First-principles data

lithium metaphosphate (R3m) by SevenNet-l3i5+D3(BJ) (machine-learned potential) (remark: without LO-TO splitting) => maximum zone-center phonon frequency (no LO-TO splitting) 1254 1/cm
NaLiBr2 (P4/mmm), on the lattice of NaLiCl2 by PBEsol (remark: without LO-TO splitting) => maximum zone-center phonon frequency (no LO-TO splitting) 270 1/cm
indium(III) fluoride (Pm-3m) by PBE (remark: without LO-TO splitting) => maximum zone-center phonon frequency (no LO-TO splitting) 516 1/cm
CNNbW (Pmm2), -3% biaxial strain in the (010) plane by PBEsol (remark: without LO-TO splitting) => maximum zone-center phonon frequency (no LO-TO splitting) 719 1/cm